First-principles data

[LAK on r2SCAN geometries] heavily C-doped InAlP₂ (P-4m2) with 6.25% substitution on the In sublattice (6.8×10²⁰ cm⁻³), ordered alloy, periodic array of neutral dopants, at the undoped r2SCAN lattice, site symmetry m, no spin-orbit coupling (remark: not checked against measurements; another form is close in energy, and other methods may prefer it): computed first moment of the lowest majority-spin in-gap impurity band above the VBM = 0.44 eV, computed E_min(IB, majority spin) − E_VBM for the lowest in-gap impurity band = 0.35 eV, computed maximum energy of the lowest majority-spin defect band in the gap above the valence band edge = 0.48 eV, lowest in-gap impurity-band filling (majority spin) = 100 %, fraction on C of the lowest majority-spin impurity band in the gap = 31 %, fraction on the neighbours of C of the lowest majority-spin impurity band in the gap = 32 %
[LDA + Kubo-Greenwood on PBEsol geometries] Rh (Fm-3m), randomly placed Ge atoms on Rh sites, 12.0 per 100 lattice sites, atoms at rest, averaged over directions: residual resistivity ρ0 = 43.4 μΩ cm, concentration-normalised residual resistivity of the defects = 3.6 μΩ cm per % of sites
[rev-vdW-DF2] HI on ruthenium(0001) with a chd precoverage of 1.9 per nm², 1.59 nm² cell, chd: 1,3-cyclohexadiene: net QTAIM charge on the adsorbate = -0.04 e, ΔΦ (after minus before adsorption) = -0.07 eV, highest adsorbate normal-mode frequency (harmonic approximation) = 1311 cm-1
[RPBE on rescaled r2SCAN geometries] Si2 Ti1 (Fddd, orthorhombic), suspended (010)-oriented film, 1.24 nm in thickness,, with a the shortest axis and c the longest, 18 atomic layers, both faces Si-terminated and cut 0.72 Å above the next Ti layer, with 4.9 Cl atoms/nm² adsorbed in an ordered layer on the top face (remark: not checked against measurements): adsorption energy per Cl atom relative to ½ Cl₂ (negative = bound, no ZPE) = -2.14 eV
[HISS] C_O + H near the interface of amorphous SiO₂ on amorphous InGaZnO₄, 1.2 Å into the amorphous SiO2 from interface 1 (remark: one site in one model; a metastable level in HSE06; its depth differs with its charge; the same calculation in HSE06 missed its lab check): defect level (+1/0) above EV of a-InGaZnO₄ = 2.75 eV
[PBEsol] lead at the coincidence-lattice interface of copper (111) with the (0001) face of β-phase Si₃N₄, one solute atom per 0.50 nm², matched at 9:1 surface cells, rotated by 0°, Si3N4 strained by -0.3% and -0.3% (remark: the same calculation in r2SCAN missed its lab check; an idealized interface, with no sites tried inside the Si3N4; the conductor would break within itself first; the fracture surfaces are metastable): Rice-Wang change in cleavage work per impurity atom (negative when embrittling), impurity left on the Cu side of the cleaved interface = -1.72 eV
[rev-vdW-DF2] elementary step Ir(CH₂CHCH₂)(CO)₂* + * → Ir(CH₂CHCH₂)(CO)* + CO* on Ir(100): length of the breaking Ir-C bond in the transition state = 2.51 Å, magnitude of the imaginary vibrational wavenumber at the saddle point, slab kept rigid = 95 cm-1, q_Bader(ads) at the TS = -0.17 e, ΔZPE‡ (forward) = -0.01 eV
[PBEsol on r2SCAN geometries] Cl-passivated 2×1 Si(100) surface with each dimer atom capped by a single Cl, one impact of a neutral 25 eV F atom, incident along the normal, aimed at a point 0.1 Å from the highest Si atom, on a line that passes 0.75 Å from Cl 1.9 Å above the top and 0.10 Å from Si at the top, slab at 0 K, at the moment of the greatest force on the projectile (remark: not checked against measurements; one trajectory, not a mean): potential energy with respect to the substrate at rest and the projectile at infinite separation = 8.55 eV
[RPBE//r2SCAN+rVV10] 4H-SiC(0001) with every top Si atom capped by one OH, reaction O-H* + WF6 → O-WF5* + HF (first ligand exchange), 0.98 nm² cell (remark: not checked against measurements; on the hexagonally stacked one of this polytype's two terraces): ΔE_rxn from the separated reactants to the separated products = 0.93 eV, ΔE_rxn from the separated reactants to the adsorbed products, prior to desorption = 1.06 eV, desorption energy of the volatile product = -0.13 eV
[rev-vdW-DF2] freestanding 1T-HfS₂ monolayer with one Hf adatom (remark: such values missed their lab check): (+1/+2) charge transition level above the VBM = 0.41 eV, (+1/+2) charge transition level below the CBM = 0.82 eV, absolute (+2/+1) transition level (vacuum level = 0) = -6.11 eV, (0/+1) charge transition level above the VBM = 0.70 eV, (0/+1) charge transition level below the CBM = 0.53 eV, absolute (+1/0) transition level (vacuum level = 0) = -5.82 eV
[r2SCAN+rVV10 on rev-vdW-DF2 geometries] bare Pt(111) substrate, ordered monolayer of the phosphonic acid C6H2F5O3P (R-PO(OH)2 → RPO3H* + ½ H2, R = pentafluorophenyl), 3 molecules per nm², 1 per cell (remark: not checked against measurements): reaction energy per molecule relative to the uncoated surface and gas-phase molecules (negative = favorable) = -1.29 eV, work function of the bare surface = 5.84 eV
[DD-PBE0 on HSE06 geometries] beta-Ga2O3 (C2/m), F on O's site next to Ti on Ga's site, charge +1, spin 1/2, on the O site with 3 Ga at a mean 1.91 Å and the Ga site with 6 O at a mean 2.00 Å, about C1 symmetry, nucleus: Ga with 4 O at 1.83 to 1.88 Å, 3.45 Å from the atom with the most spin (remark: rough, as it's sensitive to the k-mesh; the isotropic part lacks core polarization): Fermi contact term for ⁶⁹Ga = 18.3 MHz, dipolar hyperfine coupling T(⁶⁹Ga) (A∥ = A_iso + 2T) = 0.80 MHz